Calculated properties

[Meep, on r²SCAN with the gap of HSE06] monoclinic Bi₇YTl₈O₁₆ (space group P2): metalens zone efficiency at 633 nm = 54 %
[Meep, on r²SCAN with the gap of HSE06] PbBiO2I (space group Cmcm): metalens zone efficiency at 633 nm = 63 %